crystal	space group	case	method	remark	result
PdSrSe	Cmcm, orthorhombic	-	r2SCAN	-	modulus of rigidity 19 GPa; Young's modulus 49 GPa
K5NaLiAl3Ge2O12	P1	-	r2SCAN	-	net magnetization 0.00 μ_B/atom
AlSiAsO6	P4_2nm, tetragonal	-	r2SCAN	-	clamped-ion permittivity ε_∞ computed with the r2SCAN functional 3.59
Zr2TlS4	P2_1/m, monoclinic	compare: mixture	PBEsol against the same mixture relaxed again	-	formation energy with respect to competing phases (PBEsol) -11 meV per atom
Ti2CoAl3	P4/mmm	(103) surface	r2SCAN	-	γ_surf 1.94 J/m²
Bi11MnO29S6F	P1, triclinic	-	r2SCAN	-	bulk elastic modulus 60 GPa
Nb2Ta2C3As2	P-3m1, trigonal	-	r2SCAN	-	V/N 13.4 Å³/atom
Li2CaTiO4	Pnma	-	r2SCAN	-	modulus of rigidity 32 GPa; Young's modulus 82 GPa
IrBa3O6	C2/m, monoclinic	-	r2SCAN	-	formation enthalpy -2.23 eV per atom
RbGdIn8Ga2Te12	C2	-	r2SCAN+rVV10	-	V/N 32.8 Å³/atom
Co3Ni4Ga5	P-3m1	neutral Co vacancy, Co-rich	r2SCAN	-	defect formation energy 0.26 eV
V2Ag2C	P-3m1	(0001) surface	r2SCAN	-	γ_surf 0.99 J/m²
MnAl2SnN4	I-4	-	r2SCAN	-	net magnetization 0.00 μ_B/atom
NiB32As32	P-43m, cubic	-	r2SCAN	-	density 5.26 g/cm^3; energy relative to competing phases 72 meV per atom; cohesive energy per atom 4.59 eV per atom
Zr4Pb3C2	P3m1	-	r2SCAN	-	bulk elastic modulus 105 GPa
Cu3Sn4	C2/m	-	r2SCAN	-	formation enthalpy 0.08 eV per atom
HfSc2CdSr2Ba2O8Te2	I-4m2, tetragonal	-	r2SCAN	-	net magnetization 0.00 μ_B/atom
Ni2Sr2GeP	Aem2, orthorhombic	(010)-oriented surface, no spin	r2SCAN	-	vacuum work function 1.42 eV
Ta16Ca7TeO48	I-42m, tetragonal	gap: HSE06, wavelength: 589, thickness: 500	r2SCAN with independent particles and HSE06's gap, at long wavelengths	-	zero-frequency IPA refractive index n(0) 2.18; zero-frequency birefringence at the independent-particle level 0.051
Ga2RuMg	Fm-3m, cubic	-	r2SCAN	-	V/N 14.8 Å³/atom
Zr20Y17N40	R-3m, rhombohedral	-	r2SCAN	-	weighted surface energy of the Wulff shape 1.05 J/m²; percentage of total facet area from the dominant form in the equilibrium morphology 58 %; ECS flatness 2.25; elongation ratio of the Wulff shape 1; sphericity of the equilibrium crystal shape 0.76; nanoparticle formation energy (size 5 nm) -1.754 eV per atom
Zn9B2N8	P2_13, cubic	(111)-oriented surface	r2SCAN	may be polar	γ_surf 1.04 J/m²
Pb5Cu4Nb5	Cmmm, orthorhombic	-	r2SCAN+U	-	modulus of rigidity 15 GPa; Young's modulus 40 GPa
AlCoO3	R-3, rhombohedral	ion: Cu, by: interstitial, directions: 1	a search for hops corrected in HSE06 (with a learned potential, which alone relaxed some or all structures)	-	HSE06 migration barrier of interstitial Cu along the lowest-energy path 3.17 eV